First-principles data

aqueous [Fe(C2H3O2)(OH)(H2O)4], octahedral, quintet, ligand bound by 1 carboxyl O; ligand, in any protonation state: acetate by B3LYP-D4/C-PCM with 12 explicit outer waters (remark: a structure keeps a stray imaginary mode) => average Fe–O(carboxyl) bond length 2.137 Å, average Fe–O distance to the hydroxo ligands 2.008 Å, mean Fe–O(aqua) distance 2.252 Å, n$_{HB}$ donated to outer-shell waters 8, number of hydrogen bonds accepted from outer-sphere water molecules 8